DFT results

1. amorphous InGaZnO4 of low density (5.53 g/cm³), In atom (bonded to 4 O; to 5 O without the defect; 2.06 Å from the defect) at an O vacancy (charge +2; the missing O was bonded to 1 In and 2 Ga; nearest metals In at 2.1 Å, Ga at 2.6 Å, Ga at 2.6 Å, In at 3.3 Å and Zn at 3.4 Å): r2SCAN meta-GGA (remark: such values missed their lab check, which had only other elements; a learned potential made the glass; the sign means little, as η is near 1) quadrupole coupling C_Q of ¹¹⁵In -422 MHz, field-gradient asymmetry η 0.96